Computed values

the gas-phase reaction CH2CHNCH2 → CH2NH + C2H2 was studied in PBE0-D3(BJ) (remark: not checked against measurements), where its ΔH_rxn at 298 K equals 182.8 kJ/mol and its molar reaction entropy at 298 K, 1 bar equals 147 J/(mol K).
Within rev-vdW-DF2, the reaction Mo(N(CH3)2)3(NH2)* → Mo(N(CH3)2)2(NH2)* + N(CH3)2* on Mo/N-terminated β-Mo2N(001) (remark: the barrier may be too low, as DFT didn't follow the whole path) is found to have a Mo-N bond length in the transition state (breaking bond) of 2.94 Å, a modulus of the imaginary harmonic frequency of the transition structure on a rigid slab of 32 cm-1, a q_Bader(ads) at the TS of -1.08 e and a zero-point vibrational energy correction to the forward reaction barrier of -0.03 eV.
Within HSE06 on r²SCAN geometries, an O atom (bonded to 4 In; 3.42 Å from the defect) at interstitial H (charge -1; as a hydroxyl; nearest metals In at 2.6 Å, In at 2.7 Å, In at 3.0 Å, In at 3.2 Å and In at 3.2 Å) in amorphous In2O3 (remark: such values missed their lab check; a learned potential made the glass; it may ionize in a larger cell; metals trap two of the electrons, and in HSE06 such forms are almost never as stable as charge +1; includes a lasting rearrangement of the glass) is found to have an electric quadrupole coupling constant C_Q of the O-17 nucleus of 2.07 MHz.
Within HSE06-D3//r²SCAN+rVV10, HCOOH adsorbed on fluorinated wurtzite ZnO(10-10), with 11.9 F per nm² (coverage 0.75 per nm², intact) (remark: not checked against measurements; the surface is metastable, as it has a lower form; at best metastable, as a reacted form is lower in r2SCAN+rVV10) is found to have an adsorption energy, defined as E(adsorbate/surface) − E(surface) − E(free adsorbate) of -1.03 eV.
Within rev-vdW-DF2, the band of the N-H stretch of NH bonded to two Si (2 modes per cell) on a-Si2N2O with NH2, OH and NH surface densities of 1.7, 3.4 and 3.4 nm⁻² (in-plane cell area of 1.2 nm²) (remark: not checked against measurements; one small patch, and a learned potential made the glass) is found to have a per-cell infrared absorption intensity for light polarized normal to the surface of 32 km/mol.
Within r²SCAN+rVV10//rev-vdW-DF2, the surface reaction CHCC(O)CHCCC_ads → CHCC(O)CHC_ads + C2_ads over Ir(211) (remark: not checked against measurements) is found to have a ΔE_rxn (species adsorbed separately) of -0.88 eV.
Substitutional P on the Si site in beta-silicon carbide (defect charge +1, conc. 1E20 cm-3, temp. 300 K, relaxation-time approx., w/o free-carrier scattering) was studied in r²SCAN + T-matrix and Boltzmann transport (remark: this method missed its lab check on dopants that give free carriers; the defect's scattering is probably a little low), where its cut-off frequency below which phonon modes account for 50% of the lattice heat conduction equals 5.2 THz and its MFP below which phonons contribute 50% of the lattice thermal conductivity equals 620 nm.
Within r²SCAN (VASP), Mg on Ga's site at the antiphase boundary on (110) in GaP (F-43m) (after sliding sideways from the ideal structure, charge -1) is found to have a Bader charge on Mg at the site closest to the fault plane of 1.5 e, a d_min(Mg–P) at the site closest to the fault plane of 2.443 Å, a distance of the Mg atom from its nominal position when occupying the site nearest the fault plane of 0.14 Å, a net atomic charge of Mg from Bader analysis, far from the fault of 1.5 e, a distance from Mg to its nearest P neighbor in the bulk-like region far from the fault of 2.457 Å and a distance of the Mg atom from its ideal site in the bulk-like region far from the fault of 0.00 Å.
the reaction WHCp2* → WH(Cp)* + (Cp)* on W(110) was studied in rev-vdW-DF2 (remark: this method puts whole depositions too far uphill), where its ΔE_rxn (species adsorbed separately) equals -0.29 eV.
The reaction RuCp2 → Ru(C5H5)* + C5H5* (with further changes of bonds, opening one of the surface's Si-Si bonds; RuCp2 = bis(cyclopentadienyl)ruthenium) on H-terminated Si(100)-(2×1), one H per surface dimer atom (1.18 nm² periodic slab, gas held at 10 Pa) was studied in transition-state theory on HSE06-D3(BJ)//r²SCAN+rVV10 (remark: r2SCAN+rVV10 missed its lab check on sticking probabilities; a higher saddle may lie on the way; other bonds change too; the product can fall back, so it assumes a further step that takes 1 s; the saddle covers only part of the step; with estimated vibrations), where its log10(net TOF / s⁻¹) at 150 °C, without competing reactions equals -33.9, its log10(net TOF / s⁻¹) at 250 °C, without competing reactions equals -29.8, its log10(net TOF / s⁻¹) at 350 °C, without competing reactions equals -27.1 and its log10(net TOF / s⁻¹) at 450 °C, without competing reactions equals -25.0.
CH3NCH2(ads) → CH2NCH2(ads) + H(ads) on TiN(100) with mixed N/Ti termination was studied in harmonic transition-state theory on RPBE//rev-vdW-DF2, where its log₁₀ of the forward rate constant kf (s⁻¹) at 200 °C equals 1.6, its log₁₀ of the forward rate constant kf (s⁻¹) at 300 °C equals 3.3, its log₁₀ of the forward rate constant kf (s⁻¹) at 400 °C equals 4.6, its log10(k_rev/s⁻¹) at 300 °C, per site at unit coverages equals 10.5 and its log10 of the reaction probability per gas-surface collision at 300 °C equals -11.5.
an N dangling bond (backed by two Si) near the interface of Si2N2O on Si(001) (4.6 Å into the amorphous Si2N2O from interface 1, total charge 0, reaction: N-H + H′2 → N-H′ + HH′) was studied in r2SCAN meta-GGA (remark: one path at one site in one model; not checked against measurements), where its energy of the initial state with respect to a lone neutral passivated site and a free H2 molecule equals 0.50 eV and its final-state energy minus the summed energies of the separate neutral passivated site and gas-phase H2 molecule equals 0.50 eV.